First-principles data

At the HSE06 hybrid DFT level, V_O× (site 2 of 3) in LiBa5Nb4O15 (R-3m) (25-atom cell, from the pure elements) (remark: doubtful: it includes the strain energy of another functional's geometry) shows a defect formation energy of 5.76 eV.

At the DFT (PBEsol) level, V_Pd× in SrPd2In (R-3m) (32-atom cell, from the pure elements) (remark: doubtful) shows a defect formation energy of 1.00 eV.

At the HSE06 hybrid DFT level, a neutral vanadium antisite on the Mo site in V3Mo2 (R-3m) (35-atom cell, Mo-rich) (remark: doubtful: it includes the strain energy of another functional's geometry) shows a defect formation energy of 0.63 eV.

At the PET-OMat-S (machine-learned potential) level, V_Ga× (site 1 of 3) in ordered Ga0.75Al0.25As0.25Sb0.75 (P1) (32-atom cell, from the pure elements) shows a defect formation energy of 2.23 eV.

At the r2SCAN meta-GGA level, C_i× in AuAl (P4/nmm) (32-atom cell, Al-rich) shows a defect formation energy of 2.52 eV.

At the r2SCAN+D4 level, V_S× (next to 3 Cd and 1 Mg) in ordered Mg0.125Cd0.75Zn0.125S (P-42m) (32-atom cell, from the pure elements) (remark: doubtful: it includes the strain energy of another functional's geometry) shows a defect formation energy of 3.31 eV.

At the DFT (PBEsol) level, a neutral Si vacancy in SiSn (Fmmm) (32-atom cell, Sn-rich) shows a defect formation energy of 1.11 eV.

According to r2SCAN meta-GGA, a neutral Sn-on-Ge antisite in Sn7Ge2Si7 (P2) (32-atom cell, from the pure elements) has a defect formation energy of 0.05 eV.

At the DFT-LDA level, Sr_i× in SrRh6SbAs3 (P-6m2) (33-atom cell, from the pure elements) (remark: doubtful: it includes the strain energy of another functional's geometry) shows a defect formation energy of 4.77 eV.

At the r2SCAN+SOC level, V_Ti× in Ti2Ir3Pt3 (Pmmm) (32-atom cell, from the pure elements) (remark: doubtful: it includes the strain energy of another functional's geometry) shows a defect formation energy of 4.54 eV.

According to DFT (PBEsol), Te_i× in ordered YTe0.5S0.5 (P6_3/mmc) (32-atom cell, from the pure elements) has a defect formation energy of 3.91 eV.

At the DFT (PBEsol) level, a neutral Sb vacancy (next to 4 Al) in GaAl4P2Sb3 (Imm2) (30-atom cell, from the pure elements) shows a defect formation energy of 3.15 eV.

At the DFT (PBEsol) level, a neutral F vacancy (next to 1 Li) in Li2CaHfF8 (I-4) (24-atom cell, from the pure elements) shows a defect formation energy of 6.49 eV.

According to r2SCAN meta-GGA, V_Ag× in ordered Cs1.5Rb0.5AgBi (Pm) (32-atom cell, from the pure elements) has a defect formation energy of 0.82 eV.

At the DFT-LDA level, V_Ca× in Ca2RhIn3 (P6_3/mmc) (36-atom cell, from the pure elements) (remark: doubtful: it includes the strain energy of another functional's geometry) shows a defect formation energy of 2.58 eV.

At the r2SCAN meta-GGA level, V_Sb× (site 1 of 2) in ordered KSbSe0.5Te1.5 (P1) (32-atom cell, from the pure elements) (remark: doubtful: it includes the strain energy of another functional's geometry) shows a defect formation energy of 1.88 eV.

According to r2SCAN+D3(BJ)-ATM, a neutral Nb-on-Te antisite in Nb2Te (P4/nmm) (24-atom cell, Te-rich) has a defect formation energy of 3.11 eV.

According to DFT (PBEsol), a neutral Hf-on-Fe antisite (site 2 of 3) in ScHf2Fe9 (R-3m) (36-atom cell, from the pure elements) (remark: doubtful: it relaxed to a cell whose proportions differ from the given one's by over 8%) has a defect formation energy of 0.56 eV.

According to DFT (PBEsol), Ti_In× (site 1 of 2) in CaIn2TiO6 (R3) (40-atom cell, from the pure elements) has a defect formation energy of -3.54 eV.

According to DFT (PBEsol), V_Ti× (site 2 of 2) in TiNbC (R3m) (24-atom cell, from the pure elements) has a defect formation energy of 4.72 eV.

According to r2SCAN meta-GGA, Ta_Sn× in Ta2Fe3Sn (P6_3/mmc) (36-atom cell, from the pure elements) has a defect formation energy of 0.10 eV.

At the DFT (PBEsol) level, V_Ga× (next to 6 Ga, 1 In and 3 Zn) in Zn6InGa8 (R-3) (30-atom cell, from the pure elements) shows a defect formation energy of 0.24 eV.

According to BLYP, V_P× (site 1 of 2) in ordered GaP0.25As0.75 (Pm) (32-atom cell, from the pure elements) (remark: doubtful: it includes the strain energy of another functional's geometry) has a defect formation energy of 2.32 eV.

According to DFT (PBEsol), V_Si× (site 1 of 3) in ordered Si0.5Ge0.5 (C2) (30-atom cell, Ge-rich) has a defect formation energy of 2.92 eV.